Ag2CO3 (P21/m), -1.5% uniaxial strain parallel to [100] by r2SCAN meta-GGA (remark: doubtful) => directional harmonic mean hole mass ⟨1/m_h*⟩⁻¹ 1.138 m0
ordered Ba1.5Ca0.5GeO4 (P-3m1) by DFT (PBEsol) => incompressibility 82 GPa
La2Ni2O5 (C2/c), at p = 4 GPa by r2SCAN meta-GGA => net magnetic moment μ 0.22 μB/atom
Hf2Ti2N (Cmmm) by SG4 => formation energy from the elements -0.79 eV atom⁻¹
Ga2O3 (Pnma) by HSE06 hybrid DFT => calculated band gap E_g 3.40 eV; vs measured: Ga2O3 (C2/m): band gap = 4.9 eV (bulk)
Zr6Mo (R-3) by GAM (remark: doubtful: it includes the strain energy of another functional's geometry) => formation energy from the elements 0.09 eV atom⁻¹
Ta2Co7 (C2/m) by r2SCAN meta-GGA => net magnetic moment μ 1.02 μB/atom
V2MnPd9 (P4/mmm) by r2SCAN meta-GGA => electronic DOS in a window of about ±0.4 eV centered on the Fermi energy 0.888 states/eV per atom, spin polarization near the Fermi level 36.55 %, Hill shear modulus 73.94 GPa, Young's modulus (Voigt–Reuss–Hill average) 194.1 GPa, c11 231.8 GPa, c12 147.5 GPa